Calculated properties

Compound	Symmetry	Case	Method	Remark	Result
V5S4	I4/m, tetragonal	(100) plane strained biaxially by +2.4%	r2SCAN	-	mean density of states in a window of roughly ±0.2 eV centred on EF 0.631 states/eV per atom; average in-plane normal stress (+ tensile, − compressive) 4.957 GPa
Ba2NiAg3Si2	P3m1, trigonal	at p = 4 GPa	r2SCAN	-	mean density of states in a window of roughly ±0.2 eV centred on EF 0.407 states/eV per atom
Ru3Ga	Pm-3m, cubic	-	HSE06	-	mean density of states in a window of roughly ±0.2 eV centred on EF 0.656 states/eV per atom; average Fermi velocity 5.886 10⁵ m/s
Ti3TaRu3Co	P4mm, tetragonal	-	LDA	-	mean density of states in a window of roughly ±0.2 eV centred on EF 0.708 states/eV per atom; highest spin magnetic moment among all atomic sites 0.000 μ_B
Ta2P	I4/mcm, tetragonal	-	PBEsol	-	mean density of states in a window of roughly ±0.2 eV centred on EF 0.704 states/eV per atom; GH 88.66 GPa; isotropic Young's modulus in the Voigt–Reuss–Hill (VRH) scheme 236.5 GPa; C11 408.2 GPa; C12 185.3 GPa; C13 175.9 GPa
InBiS2	R-3m, rhombohedral	(0001) plane strained biaxially by +2.4%	r2SCAN+rVV10	-	mean density of states in a window of roughly ±0.2 eV centred on EF 0.143 states/eV per atom
ordered HfSSe0.5Te0.5	Cm, monoclinic	at p = 1 GPa	rev-vdW-DF2	-	mean density of states in a window of roughly ±0.2 eV centred on EF 0.107 states/eV per atom
LaAu2Cd2	I4/mmm, tetragonal	-	GAM	-	mean density of states in a window of roughly ±0.2 eV centred on EF 0.802 states/eV per atom
Cu4AuSn	C2, monoclinic	-	HSE12s	-	mean density of states in a window of roughly ±0.2 eV centred on EF 0.206 states/eV per atom
ordered AlAs0.4Sb0.6	R-3m, rhombohedral	uniaxially strained by +1% along [0001]	PBEsol	-	mean density of states in a window of roughly ±0.2 eV centred on EF 0.382 states/eV per atom; energy relative to the unstrained structure 0.526 meV per atom; stress along the uniaxial loading direction (positive for tension) 0.792 GPa
ZrCuGe	I4/mmm, tetragonal	-	HSE06	-	mean density of states in a window of roughly ±0.2 eV centred on EF 0.222 states/eV per atom
Co2RuSi2	R3m	-	r2SCAN	-	mean density of states in a window of roughly ±0.2 eV centred on EF 0.414 states/eV per atom; spin polarization near EF -22.30 %; highest spin magnetic moment among all atomic sites 0.932 μ_B
VAu2	Immm, orthorhombic	-	PBEsol	not the ground state	mean density of states in a window of roughly ±0.2 eV centred on EF 1.103 states/eV per atom; average Fermi velocity 2.165 10⁵ m/s; spin polarization near EF 70.91 %; highest spin magnetic moment among all atomic sites 1.500 μ_B
SrPd5Ge2	Immm, orthorhombic	-	PBEsol	-	mean density of states in a window of roughly ±0.2 eV centred on EF 0.412 states/eV per atom
Al4N3Sb	P-4m2, tetragonal	-	BEEF-vdW	-	mean density of states in a window of roughly ±0.2 eV centred on EF 0.300 states/eV per atom
Mn3CoAl4	P4/mmm	-	PBEsol	-	mean density of states in a window of roughly ±0.2 eV centred on EF 0.469 states/eV per atom; spin polarization near EF -30.12 %; highest spin magnetic moment among all atomic sites 2.257 μ_B
NbWMo2	Fm-3m, cubic	-	optB86b-vdW	-	mean density of states in a window of roughly ±0.2 eV centred on EF 0.502 states/eV per atom; average Fermi velocity 6.944 10⁵ m/s
Pt6Ag2Zn	Fmmm, orthorhombic	(001) plane strained biaxially by +1.2%	r2SCAN	-	mean density of states in a window of roughly ±0.2 eV centred on EF 0.860 states/eV per atom; energy relative to the unstrained structure 3.006 meV per atom; average in-plane normal stress (+ tensile, − compressive) 2.506 GPa
Nb2GaC	R-3m, rhombohedral	cell parameters taken from V2GaC	HSE12s	-	mean density of states in a window of roughly ±0.2 eV centred on EF 0.304 states/eV per atom; average Fermi velocity 6.935 10⁵ m/s
Y2AuMg	Fm-3m	-1% biaxial strain in the (111) plane	LDA	-	mean density of states in a window of roughly ±0.2 eV centred on EF 0.886 states/eV per atom; average Fermi velocity 3.223 10⁵ m/s
Mo2S3	P21/m, monoclinic	(001) plane strained biaxially by +1.5%	GFN1-xTB (tight binding)	doubtful: it relaxed to a cell whose proportions differ from the given one's by over 8%	mean density of states in a window of roughly ±0.2 eV centred on EF 0.278 states/eV per atom; energy relative to the unstrained structure 3.896 meV per atom; average in-plane normal stress (+ tensile, − compressive) 2.192 GPa
MnFePtNi5	Amm2	on the lattice of MnFeCoNi5	v2-sregTM	-	mean density of states in a window of roughly ±0.2 eV centred on EF 0.598 states/eV per atom; spin polarization near EF -36.01 %; highest spin magnetic moment among all atomic sites 3.367 μ_B
BaPdGa6	P4/mmm, tetragonal	(001) plane strained biaxially by -1%	MS2	doubtful	mean density of states in a window of roughly ±0.2 eV centred on EF 0.330 states/eV per atom
SrZn2Sb2	P-3m1, trigonal	uniaxially strained by +2.4% along [1-100]	r2SCAN	-	mean density of states in a window of roughly ±0.2 eV centred on EF 0.031 states/eV per atom; energy relative to the unstrained structure 3.513 meV per atom; stress along the uniaxial loading direction (positive for tension) 1.838 GPa